At the DFT-LDA level, the (100) surface of strontium tin sulfide SrSnS$_2$ (space group #11) (12.6 Å thin film) shows a VBM depth below vacuum of 4.65 eV. According to r²SCAN+rVV10, a sheet of PbI2 (space group P3m1) (4 layers) has a VBM depth below vacuum of 6.42 eV. At the HSE level, the (100) surface of BeCd4Te5 (space group Imm2) (4.4 Å film) shows a VBM depth below vacuum of 5.95 eV. At the HSE level, the (110) surface of CuMoO$_4$ (copper(II) molybdate) (space group #63) (4.8 Å thin film) (remark: doubtful) shows a VBM depth below vacuum of 9.06 eV. According to r²SCAN, the (100) surface of barium calcium telluride BaCaTe$_4$ (space group #125) (3.4 Å thin film) has a VBM depth below vacuum of 4.69 eV. According to HSE06@PBE, Li$_2$HCl (11-20) (space group #166) (8.3 Å thin film) has a VBM depth below vacuum of 6.01 eV. According to HSE, the (010) surface of Pb3Zn2S2Te3 (space group Cm) (8.2 Å film) has a VBM depth below vacuum of 5.28 eV. At the HISS level, Cs$_2$MoOBr$_5$ (100) (space group #107) (7.5 Å thin film) shows a VBM depth below vacuum of 7.45 eV. At the GGA-PBEsol level, Al$_5$P$_2$Sb$_3$ (100) (space group #44) (8.3 Å thin film) shows a VBM depth below vacuum of 5.20 eV. According to r²SCAN, the (010) surface of InGa2P2Sb (space group Imm2) (8.2 Å film) has a VBM depth below vacuum of 4.51 eV. At the HSE03 level, the (010) surface of Mg$_2$C$_3$ (dimagnesium tricarbide) (space group #12) (7.0 Å thin film) shows a VBM depth below vacuum of 4.41 eV. At the r²SCAN+D3(BJ)-ATM level, the (11-20) surface of SrMg5P4 (space group P-3m1) (6.3 Å film) shows a VBM depth below vacuum of 4.54 eV. At the r²SCAN level, the (11-20) surface of cesium actinium sulfide CsAcS$_2$ (space group #160) (4.4 Å thin film) shows a VBM depth below vacuum of 4.60 eV. At the HSE level, the (010) surface of Hg3Zn2SeTe4 (space group Imm2) (6.6 Å film) shows a VBM depth below vacuum of 5.37 eV. According to GGA-PBEsol, the (11-20) surface of CsICl6 (space group R-3m) (10.0 Å film) has a VBM depth below vacuum of 7.25 eV. At the r²SCAN+D4 level, a sheet of Ga2Te5 (space group C2/m) (1 layer) shows a VBM depth below vacuum of 5.14 eV. At the r²SCAN level, a film with its surfaces parallel to the (110) planes of strontium calcium magnesium phosphide SrCaMgP$_2$ (thickness ≈ 8 Å, indices referred to the ordered cell) shows a VBM depth below vacuum of 3.06 eV. At the GGA-PBEsol level, the (11-20) surface of barium zinc silicide BaZnSi (space group #194) (4.3 Å thin film) shows a VBM depth below vacuum of 2.80 eV. At the rev-vdW-DF2 level, a 2D sheet of Hf$_2$S$_2$TeSe shows a VBM depth below vacuum of 5.56 eV. According to r²SCAN, K$_2$CdGeSe$_4$ (100) (space group #121) (11.9 Å thin film) has a VBM depth below vacuum of 5.91 eV. According to HSE, the (010) surface of KRuO3 (space group P21/c) (8.2 Å film) has a VBM depth below vacuum of 5.45 eV. At the optB86b-vdW level, a 2D sheet of MgI$_2$ (magnesium diiodide) (space group #166) (number of layers: 3) shows a VBM depth below vacuum of 6.53 eV. At the HSE level, the (010) surface of Cu$_2$V$_2$O$_7$ (copper(II) pyrovanadate) (space group #43) (15.2 Å thin film) (remark: not the ground state) shows a VBM depth below vacuum of 7.84 eV. At the r²SCAN level, Pb$_4$O$_2$SBr$_2$ (010) (space group #12) (6.1 Å thin film) shows a VBM depth below vacuum of 5.20 eV. According to PBEsol+D3(BJ), the (110) surface of BaMgH4 (space group Cmcm) (11.8 Å film) has a VBM depth below vacuum of 3.23 eV. At the HSE level, the (11-20) surface of lithium lanthanum tantalum oxide LiLa$_2$TaO$_6$ (space group #148) (11.3 Å thin film) (remark: doubtful: the cells may differ in a second way, such as a distortion that only some of them made, so their differences needn't come from the stated change) shows a VBM depth below vacuum of 7.44 eV. At the GGA-PBEsol level, the (010) surface of magnesium cadmium oxide MgCd$_2$O$_3$ (space group #9) (10.4 Å thin film) shows a VBM depth below vacuum of 5.66 eV. At the r²SCAN level, the (110) surface of radium thallium tantalum oxide Ra$_2$TlTaO$_6$ (space group #225) (12.0 Å thin film) (remark: doubtful: the cell isn't fully relaxed) shows a VBM depth below vacuum of 5.71 eV. At the DFT-LDA level, Ga$_2$NAs (11-20) (space group #160) (7.2 Å thin film) shows a VBM depth below vacuum of 5.17 eV. According to r²SCAN, ZnAlAsSe (11-20) (space group #160) (6.0 Å thin film) has a VBM depth below vacuum of 5.75 eV. At the DFT-LDA level, Ba$_4$SbTe$_2$Br (100) (space group #139) (13.8 Å thin film) shows a VBM depth below vacuum of 3.58 eV. According to GGA-PBEsol, Ga$_4$AlN$_2$As$_3$ (11-20) (space group #160) (7.3 Å thin film) has a VBM depth below vacuum of 5.10 eV.